Simulation summary

Compound	Symmetry	Case	Method	Remark	Result	experiment
ordered Sr$_{0.5}$Ca$_{0.5}$Ni$_2$Sn	P$\bar{6}$m2, no. 187	-	DFT-HSE06	-	electronic density of states near the Fermi level (within about 0.4 eV) 0.470 states/eV per atom	-
AgCl$_6$Li$_2$Mn	P1, no. 1	V$_{\mathrm{Li}}$[0] center (site 2 of 2), 30-atom host supercell	DFT-r2SCAN	-	total spin moment m$_s$ of the cell 11 μ_B; maximum spin magnetic moment on a single atom 3.803 μ_B	-
scheelite-type calcium molybdate	-	Pd$_{\mathrm{Mo}}$ center, substitution level 1/4	DFT-HSE06	doubtful: it includes the strain energy of another functional's geometry	substitution energy 12.0 eV	-
Sn5S8Se2	C2/m	sheet, 2 layers	r2SCAN+D3(BJ)-ATM	-	hole effective mass (harmonic mean over directions) 0.443 m₀	-
Se$_2$Ta$_5$	-	V$_{\mathrm{Ta}}$[0] center (next to 14 Ta) in a sheet, 28-atom host supercell	MS0	-	electronic density of states near the Fermi level (within about 0.4 eV) 0.732 states/eV per atom	-
AlAs$_4$Ca$_3$Na$_3$	P6$_3$mc, no. 186	Si$_{\mathrm{As}}$ center (4-fold site), substitution level 1/16	r2SCAN+D3(BJ)	doubtful: the moment doesn't fit the electron count, so bands are partly filled on this k-mesh	total spin moment m$_s$ of the cell 0.889 μ_B; maximum spin magnetic moment on a single atom 0.223 μ_B	-
LaScAl2	Fm-3m	Mn substituting for Sc, 1 in 8	DFT-PBEsol	-	substitution energy 1.7 eV	-
CePdSb	P63/mmc	-	DFT-PBEsol	-	net magnetization 0.3 Bohr magnetons per atom	CePdSb (hexagonal): saturation moment per atom 0.4 μB (4.2 K, magnetization isotherm)
CGe$_3$Si$_6$	R3m, no. 160	(11$\bar{2}$0) slab, film thickness 5.6 Å	DFT-r2SCAN	doubtful: the cells may differ in a second way, such as a distortion that only some of them made, so their differences needn't come from the stated change	electronic density of states near the Fermi level (within about 0.2 eV) 0.243 states/eV per atom	-
AsMnSe$_4$	C2/m, no. 12	2D slab, 1-layer-thick film	rVV10+SOC	-	net magnetization 0.4 Bohr magnetons per atom	-
TaW3N4	Pmm2	Sb substituting for W (site 2 of 3), 1 in 12	DFT-PBEsol	-	electronic density of states near the Fermi level (within about 0.4 eV) 0.406 states/eV per atom	-
ordered Zr$_{0.5}$Ti$_{0.5}$PdCuIn	P$\bar{4}$m2, no. 115	Sc$_{\mathrm{Zr}}$ center, substitution level 1/4	N12	-	electronic density of states near the Fermi level (within about 0.4 eV) 0.510 states/eV per atom	-